A surface Ti atom (bonded to 6 N; 3.6 Å below the surface's top heavy atom; one of 12 alike) of TiN(111), with a full layer of F in the places of the next N was studied in RPBE ΔSCF on r²SCAN+rVV10 geometries (remark: its lab check passed, but had no case like this; an idealized termination; its calibration, in a metal, may not carry over), where its core-level Ti 2p3/2 binding energy (from the Fermi level, calibrated to one measured line) equals 454.71 eV.

Within transition-state theory on r²SCAN+rVV10, the reaction Si-CH3 + HF → Si-F + CH4 of one molecule with one Si-CH3 bond in organosilicate glass (SiCOH) with one methyl group to each Si (modelled as Si22C22O33H66) (at one 1.85 Å bond picked for a low transition state, with the attacked Si bonded to 2 O and 2 C, and the leaving C to 3 H and 1 Si at angles of 111°, 111° and 113° to the bond) (remark: not checked against measurements; the glass is a bond-switching model; no tunnelling or back reaction) is found to have a log10 of the prefactor in s⁻¹ (including the zero-point term, 25 °C) of 13.6, a log10 of the rate constant in s⁻¹ (once the molecule is beside the bond, 400 °C) of -0.4, a log10 of the rate per bond in s⁻¹ (in equilibrium with the gas at 1 bar, 400 °C) of -3.7, a log10 of the prefactor in s⁻¹ (including the zero-point term, 400 °C) of 12.7, a log10 of the rate constant in s⁻¹ (once the molecule is beside the bond, 900 °C) of 4.9 and a log10 of the rate per bond in s⁻¹ (in equilibrium with the gas at 1 bar, 900 °C) of 0.3.

The Irᵢ defect in low quartz (silicon(IV) oxide) (charge +1, spin 1, about C2 symmetry, nucleus: O with 2 Si at 1.63 Å, 2.67 Å from the atom with the most spin, mean of 2 alike) was studied in r²SCAN on HSE06 geometries (remark: in a test radical the isotropic part was over 25% off the all-electron value), where its isotropic ¹⁷O hyperfine coupling a equals -21.2 MHz and its axial ¹⁷O hyperfine coupling b (A∥ = a + 2b) equals -4.89 MHz.

gaseous WF2(OH)⁻ (triplet, anion of: difluoro(hydroxo)tungsten) was studied in B2GP-PLYP-D3(BJ)//ωB97X-D3(BJ) (remark: the singlet is spin-contaminated, so the true gap is probably about twice this), where its electronic energy of the singlet relative to the triplet equals 0.35 eV.

Within DFT-r2SCAN, a Ga atom (bonded to 4 O at 1.81 to 1.89 Å) in a-In–Ga–Zn–O with cation ratio In:Ga:Zn = 1:2:1 (melt-quench model no. 1, without defects) (remark: such values missed their lab check; a learned potential made the glass) is found to have a quadrupole coupling C_Q of ⁷¹Ga of 21.9 MHz and a field-gradient asymmetry η of 0.47.

Within r²SCAN with HSE06 band edges, the Ca_Al defect in corundum (aluminum(III) oxide) (chemical potentials referenced to the elemental phases) (remark: not checked against measurements) is found to have a formation energy with Fermi level in mid gap of 2.49 eV and a most stable charge with Fermi level in mid gap of -1 e.

a 6-atom gold cluster on the bare (0001) face of β-Si₃N₄ (most stable configuration found, no reaction with the surface) was studied in DFT-PBEsol (remark: the same calculation in r2SCAN+rVV10 missed its lab check; the surface is metastable, as it has a lower form), where its binding energy per atom against isolated adatoms (positive if bound) equals 0.68 eV, its energy to detach one atom as an isolated adatom equals 0.71 eV, its energy per atom relative to the bulk metal equals 0.37 eV, its binding energy per atom against free atoms (positive if bound) equals 3.36 eV, its energy to split into adsorbed clusters of 4 and 2 atoms equals 0.21 eV and its energy to split into adsorbed clusters of 3 and 3 atoms equals 0.06 eV.

Within ωB97M-V/SMD//B3LYP-D4, the first transition state in the aqueous oxidation of the Si-P bond of SiH2(OH)-PH2 (a cluster model of phosphorus-doped silicon) by HO2⁻ (3 further explicit waters, etchant at 1 mol/L, multistep oxidation; at this point: Si-O forms) is found to have a Si-P Wiberg bond order (bond to the leaving group) of 0.93, an intrinsic atomic orbital charge on the central Si of 1.01 e, an intrinsic atomic orbital charge on the leaving P of -0.19 e and a Si-O Wiberg bond order (forming bond) of 0.13.

The reaction MoCl5 → MoCl4* + Cl* at a full inhibitor layer of ethanol (bound by EtOH + OH* → C2H5O* + H2O; 4.7 per nm²), less one molecule per cell, on amorphous Ta2O5 with 4.7 OH per nm² (1.27 nm² cell, gas at 10 Pa) was studied in transition-state theory on r²SCAN+rVV10 (remark: not checked against measurements; from a constrained structure, not a true saddle; one patch of a glass that a learned potential made; the slab has a lower form; with estimated vibrations), where its log10 of the prefactor of the reaction from the adsorbed state in s⁻¹ (400 °C) equals 13.2 and its log10 of the rate constant of the reaction from the adsorbed state in s⁻¹ (400 °C) equals 4.0.

the Co_2 cluster on a 1T-PtSe₂ monolayer (most stable configuration found, no reaction with the surface) was studied in rev-vdW-DF2 (remark: the same calculation in r2SCAN+rVV10 missed its lab check; rests on an intact structure that is metastable against reacting with the surface), where its binding energy per atom against isolated adatoms (positive if bound) equals 0.16 eV, its energy to detach one atom as an isolated adatom equals 0.32 eV, its energy per atom relative to the bulk metal equals 2.51 eV and its binding energy per atom against free atoms (positive if bound) equals 2.66 eV.

Within DFT-HSE06, S on Si's site in diamond cubic Si (Fd-3m) (charge +1, spin 1/2, about C3v symmetry) is found to have a net spin on all the S atoms of 0.04 electrons and a net spin on all the Si atoms of 0.96 electrons.

electron-attachment-induced NCO loss from gas-phase SiH(NCO) giving SiH⁻ was studied in B2GP-PLYP-D3(BJ)//ωB97X-D3(BJ) (remark: not checked against measurements), where its thermochemical threshold energy at 0 K equals 3.64 eV.

the surface reaction RuH(PF₃)₃_ads → RuH(PF₃)₂_ads + PF₃_ads on RuAl(100), Al termination was studied in harmonic transition-state theory on rev-vdW-DF2 (remark: this method missed its lab check on barriers; an adsorbate has partly split; only an estimate, as no saddle converged), where its log10 of the backward rate constant in s⁻¹ (300 °C, per site at unit coverages) equals -2.6.

Within transition-state theory on r²SCAN+rVV10, the reaction [C2H3O2]* + MoF6 → F* + [C2H3O2]MoF5* at a full inhibitor layer of acetic acid (bound by AcOH → C2H3O2* + ½ H2; 7.4 per nm²), less one molecule per cell, on bare W(110) (1.48 nm² cell, gas at 10 Pa) (remark: not checked against measurements; each molecule is taken to wait as the bound ion; from a constrained structure, not a true saddle; its electronic state is in doubt; the adsorbed precursor is ionized, so this holds only at about one per cell; with estimated vibrations) is found to have a log10 of the prefactor of the reaction from the adsorbed state in s⁻¹ (400 °C) of 12.0 and a log10 of the rate constant of the reaction from the adsorbed state in s⁻¹ (400 °C) of -8.3.

gaseous VFCl3 was studied in ωB97M-V//PBE0-D3(BJ), where its ground-state spin multiplicity equals 2.

tetragonal (P42/nmc) ZrO2 with Ca on 3.12% of the cation sites and compensating vacancies on 1.56% of the O sites (clamped to the polar phase's (001) plane at -1% biaxial strain, in its own lowest orientation, one quasi-random Zr31CaO63 cell) was studied in r²SCAN+rVV10 (remark: this method missed its lab check), where its energy relative to the polar Pca21 film equals 13.9 meV per formula unit.

Within LAK on r²SCAN geometries, an O atom (neighbours Ga at 1.81 Å (which has 3 O), Zn at 1.99 Å (4 O), In at 2.16 Å (6 O); 1.86 Å from the defect) at an O vacancy (charge +1; the missing O was bonded to 2 Ga and 1 Zn; nearest metals Ga at 1.7 Å, Ga at 1.8 Å, Zn at 2.0 Å, In at 3.7 Å and Zn at 3.8 Å) in amorphous InGaZnO₄ (remark: a learned potential made the glass; this form is never the stable one in HSE06) is found to have a net s spin on the atom (in its PAW sphere) of 0.012 electrons and a net p spin on the atom (in its PAW sphere) of 0.084 electrons.

hcp-Ru symmetric tilt GB, GB plane (1 1 -2 11), tilt axis [1-100] was studied in DFT-r2SCAN, where its radius of the largest interstitial hole, to the nearest nucleus equals 2.23 Å.

An In atom (with a share of the trapped electrons; neighbours O at 2.07, 2.22, 2.23, 2.36 and 2.42 Å; nearest metal In at 3.01 Å; 2.06 Å from the defect) at an O vacancy (charge 0; the missing O was bonded to 4 In; nearest metals In at 1.7 Å, In at 1.9 Å, In at 2.1 Å, In at 2.6 Å and Zn at 3.2 Å) in a-In–Ga–Zn–O with cation ratio In:Ga:Zn = 5:1:3 was studied in HSE06 ΔSCF on r²SCAN geometries (remark: not checked against measurements; a learned potential made the glass; it may ionize in a larger cell), where its core-level In 3d binding-energy shift (relative to its element's mean in the defect-free film) equals -0.36 eV.

The ligand transfer F* + BCl3 → Cl* + BFCl2, which hands Cl to the added Al atom (originally bonded to 5 F) on α-AlF₃(01-12) with an added AlF₃ monomer (cell area 1.92 nm²) was studied in RPBE//r²SCAN+rVV10 (remark: r2SCAN+rVV10 missed its lab check on barriers; a higher saddle may lie on the way; much of the barrier may be the way back from a partly reacted state; the barrier may be largely the molecule's release from another site), where its activation barrier (from the adsorbed state) equals 0.58 eV, its transition-state energy (relative to the separated reactants) equals 0.75 eV, its reverse barrier (from the adsorbed products) equals 0.83 eV and its overall barrier (largest rise from any state to a later one, desorption included) equals 0.75 eV.

Within binary-encounter-Bethe (BEB) theory on Hartree-Fock orbitals with an ωB97M-V threshold, gaseous Fe(CO)3(NH3) (name: amminetricarbonyliron) (remark: not checked against measurements; Hartree-Fock's electronic state may differ from DFT's) is found to have a total electron-impact ionization cross section at 8 eV of 0.285 Å², a total electron-impact ionization cross section at 10 eV of 0.846 Å², a total electron-impact ionization cross section at 12 eV of 1.33 Å², a total electron-impact ionization cross section at 15 eV of 2.00 Å², a total electron-impact ionization cross section at 20 eV of 3.91 Å² and a total electron-impact ionization cross section at 30 eV of 8.09 Å².

K interstitial in a-GeO₂ (charge state +1, averaged over cells) was studied in PBEsol on r²SCAN geometries (remark: not checked against measurements; a learned potential made the glass), where its barrier to migrate 10 Å from its lowest site equals 0.49 eV.

orthorhombic molybdenum digermanide (r2SCAN-optimized geometry with lattice parameters b < a < c) was studied in r²SCAN + Boltzmann transport with a constant mean free path (remark: this method missed its lab check; the bands' parts of the mean Hall coefficient nearly cancel, so unequal scattering could change even its sign), where its apparent carrier density from the size of the mean Hall coefficient at 295 K equals 0.738 ×10²² cm⁻³ and its Hall mobility at 295 K per nm of mean free path equals 0.864 cm²/(V s).

Within RPBE on rescaled r²SCAN geometries, cleavage along a (111) plane doped with Mo at Cu sites in cubic Cu (copper) (Fm-3m, No. 225) (Mo areal density 4.52 nm⁻², i.e. 1 per 4 in-plane primitive cells, uncharged cell, interlayer spacing 2.06 Å at the cut) (remark: the same calculation in r2SCAN missed its lab check) is found to have a change in the relaxed work of separation per Mo atom (its segregation energy from the crystal to the new surface, negative if it embrittles) of 0.29 eV and a relative change in the relaxed work of separation (from the pure crystal's) of 9.1 %.

Within DFT-r2SCAN, one H atom captured by the Si monovacancy in cubic RuSi (ruthenium monosilicide) (Pm-3m, No. 221) (H coordination: 2 Ru + 2 Si) is found to have a shortest H-Ru distance of 1.76 Å, a shortest H-Si distance of 2.28 Å and a distance of H from the nearest ideal Si site (a vacated one) of 1.08 Å.

Within DFT-HSE06, O-vacancy defect near the interface of an amorphous SiO₂ film on amorphous InGaZnO₄ (5.6 Å from interface 2 in a-SiO₂, coordinated by 2 Si) (remark: one site in one model; a metastable level; this method missed its lab check; includes rebonding) is found to have a vertical level above valence band of amorphous InGaZnO4 (charge +1 to 0) of 2.78 eV, a relaxation energy after the vertical transition (charge +1 to 0) of 2.14 eV and a mass-weighted displacement ΔQ between the charge states (+1/0) of 3.3 amu^½ Å.

Within DFT-HSE06, the Tiᵢ defect in sinoite (disilicon dinitride oxide) (remark: a lower state may be missing; less sure for a partly filled d or f shell; a charge may not be stable; the host's gap may be too narrow; this method missed its lab check) is found to have a transition level above valence band (+1/0) of 4.72 eV, a transition level below conduction band (+1/0) of 1.87 eV, a transition level above valence band (0/-1) of 4.77 eV and a transition level below conduction band (0/-1) of 1.82 eV.

the surface reaction Al(CH₃)₂Cl* + TaI₅* ⟶ Al(CH₃)₂ClI* + TaI₄* on the Al-terminated Al₃Ta(110) slab was studied in rev-vdW-DF2 (remark: this method missed its lab check; close to its periodic image, so may depend on the cell's size; further bonds break past the saddle), where its activation barrier from the separately adsorbed reactants equals 0.76 eV.

the breaking of the Si-O bond in a cluster model of SiO₂, SiF₃-OSi(OH)₂F, on reaction with HF₂⁻ in the aqueous phase (extra explicit waters: 3, etchant: 1 M, mechanism: associative) was studied in ωB97M-V/SMD//B3LYP-D4 (remark: this method missed its lab check), where its Gibbs energy of the fourth transition state relative to the separated reactants (Si-O breaks, 25 °C) equals -38.7 kJ/mol and its Gibbs energy of the product complex relative to the separated reactants (25 °C) equals -59.5 kJ/mol.

Within r²SCAN+rVV10, rock-salt MgO with 1 Be for Mg in 16 formula units (stress-free) (remark: not checked against measurements) is found to have an energy relative to 0.937 rock-salt MgO + 0.063 wurtzite BeO of 106.1 meV per formula unit.

Within HSE06 (relaxed in HSE06), vacant O site in amorphous In–Ga–Zn oxide (In:Ga:Zn = 1:3:2) (per-site values, averaged) (remark: a learned potential made the glass; not checked against measurements; in r2SCAN it would probably ionise first at most sites; a larger cell would probably lower r2SCAN's barrier at some sites) is found to have a lowest single-hop barrier (charge 0, the vacancy moves) of 1.32 eV.

the reaction MoO(OH)Cl* → MoO(OH)* + Cl* on Mo/N-terminated β-Mo2N(001) was studied in harmonic transition-state theory on optB88-vdW//rev-vdW-DF2 (remark: the same calculation in rev-vdW-DF2 missed its lab check on barriers), where its log10 of the forward rate constant in s⁻¹ (200 °C) equals 11.3, its log10 of the forward rate constant in s⁻¹ (300 °C) equals 11.5, its log10 of the forward rate constant in s⁻¹ (400 °C) equals 11.6 and its log10 of the backward rate constant in s⁻¹ (300 °C, per site at unit coverages) equals 8.8.